First-principles data

| Compound | Symmetry | Method | Remark | Energy of formation [eV per atom] |
|---|---|---|---|---|
| Ge2 Pt1 Zr1 | Pmn2$_{1}$, #31 | PBEsol | - | -0.63 |
| Cd3 Mg1 S1 Se3 | R3m, #160 | RPBE | doubtful: it includes the strain energy of another functional's geometry | -0.75 |